compound & space group & case & method & result \\
\hline
orthorhombic TiZr2GeO8 & Pmmm & N_O defect (next to 2 Ge and 1 Zr), 1 in 24 & DFT-LDA & total magnetic moment per cell 1 μB; highest spin magnetic moment among all atomic sites 0.945 μB \\
orthorhombic PdSeS(100) surface & Pca21 & 11.7 Å film & GGA-PBE & surface energy 0.46 J/m^2 \\